[EAM (force field)] Fe₄Co (space group R3̄m, #166), (0001) in-plane biaxial strain of -3.6%, no out-of-plane cell relaxation: strain energy = 32.85 meV/atom, mean in-plane normal stress in the tension-positive convention = -14.23 GPa
[MACE-MPA-0 (machine-learned potential)] ordered TaAs₀.₅P₀.₅ (space group Imm2, #44), under biaxial strain of -3% in the (001) plane: strain energy = 37.49 meV/atom, mean in-plane normal stress in the tension-positive convention = -12.21 GPa
[r2SCAN] SnGe2Si2 (space group Cm), +1.5% biaxial strain in the (001) plane, other dimensions held: strain energy = 5.431 meV/atom, mean in-plane normal stress in the tension-positive convention = 2.489 GPa
[MACE-MPA-0 (machine-learned potential)] HfCoNi₂Si₄ (space group Pm, #6), uniaxial [100] strain of +2%, laterally clamped: strain energy = 3.023 meV/atom, applied uniaxial stress (σ > 0 for tension) = 3.542 GPa
[PET-OMat-S (machine-learned potential)] ordered Si₀.₁₂₅Ge₀.₈₇₅ (space group Amm2, #38), under +1.2% shear between [100] and [010]: strain energy = 0.386 meV/atom, shear stress τ = 0.411 GPa
[r2SCAN] VReS₄, isolated sheet, +3% uniaxial strain along the shortest lattice vector: strain energy = 9.644 meV/atom, σ2D (uniaxial, tensile positive) = 3.567 N/m
[PBE] In₄GaAlP₆ (space group Pm, #6), uniaxially strained by +1.5% along [100]: strain energy = 1.604 meV/atom, applied uniaxial stress (σ > 0 for tension) = 1.425 GPa
[PET-OMat-S (machine-learned potential)] ZrTa4C5 (space group C2/m), -1.2% biaxial strain in the (001) plane: strain energy = 6.583 meV/atom, mean in-plane normal stress in the tension-positive convention = -7.705 GPa
[PBE+D3(BJ)] HfCl4 (space group P2/c), -1% uniaxial strain along [100]: strain energy = 0.209 meV/atom, applied uniaxial stress (σ > 0 for tension) = -0.149 GPa
[PET-OMat-S (machine-learned potential)] MnCoPd₃Ni₃ (space group P4̄m2, #115), under biaxial strain of -0.5% in the (001) plane: strain energy = 0.440 meV/atom, mean in-plane normal stress in the tension-positive convention = -1.105 GPa
[PBE+D3(BJ)] beta-H₂CdO₂, uniaxially strained by -0.5% along [0001]: strain energy = 0.102 meV/atom, applied uniaxial stress (σ > 0 for tension) = -0.245 GPa
[CHGNet 0.3.0 (machine-learned potential)] Ti₂GeO₆ (space group C222, #21), uniaxial [100] strain of +2.4%, laterally clamped: strain energy = 2.669 meV/atom, applied uniaxial stress (σ > 0 for tension) = 1.890 GPa
[non-SCC DFTB (tight binding)] alpha-quartz SiO₂, under biaxial strain of +1.5% in the (0001) plane: strain energy = 1.277 meV/atom, mean in-plane normal stress in the tension-positive convention = 1.074 GPa
[r2SCAN+D3(BJ)] InGaS₃ (space group R3̄, #148), uniaxially strained by +0.75% along [0001]: strain energy = 0.418 meV/atom, applied uniaxial stress (σ > 0 for tension) = 0.899 GPa
[PET-OMat-S (machine-learned potential)] ordered Mg₀.₇₅Zn₀.₂₅Se (space group R3̄m, #166), under +4.5% shear between [0001] and [11̄00]: strain energy = 4.367 meV/atom, shear stress τ = 1.562 GPa
[rigid-ion Morse (force field)] rhombohedral BaTiO₃, uniaxially strained by +1% along [0001] (remark: doubtful): strain energy = 1.224 meV/atom, applied uniaxial stress (σ > 0 for tension) = 3.047 GPa
[PET-OMAD-S (machine-learned potential)] PtPd₃Ni₂Si₃ (space group Amm2, #38), uniaxially strained by -2% along [001]: strain energy = 2.685 meV/atom, applied uniaxial stress (σ > 0 for tension) = -3.222 GPa
[PBE+D3] tetragonal K2SnBr6 (space group P4/mnc), +2.4% biaxial strain in the (001) plane: strain energy = 1.551 meV/atom, mean in-plane normal stress in the tension-positive convention = 0.292 GPa
[GFN1-xTB (tight binding)] ordered Ge₀.₇₅Si₀.₂₅ (space group P4̄m2, #115), under +4.5% shear between [100] and [001]: strain energy = 6.603 meV/atom, shear stress τ = 1.977 GPa
[LDA] In2SeS, sheet, +1.2% biaxial strain in its plane: strain energy = 2.034 meV/atom, mean normal membrane stress (tension positive) = 0.918 N/m
[PET-MAD-S 1.6 (machine-learned potential)] Ge₃HfO₈ (space group Immm, #71), uniaxially strained by +1.5% along [010]: strain energy = 2.598 meV/atom, applied uniaxial stress (σ > 0 for tension) = 5.305 GPa
[RPBE+D3] ordered K₀.₅Na₀.₅H (space group P4/mmm, #123), under +1.5% shear between [110] and [001]: strain energy = 0.141 meV/atom, shear stress τ = 0.205 GPa
[PBEsol] MgCdZnO₃ (space group Cm, #8), under +1.5% shear between [010] and [001]: strain energy = 0.481 meV/atom, shear stress τ = 0.780 GPa
[PBEsol] In2Ga2PAs3 (space group Pm), -3.6% biaxial strain in the (001) plane, other dimensions held: strain energy = 33.53 meV/atom, mean in-plane normal stress in the tension-positive convention = -6.443 GPa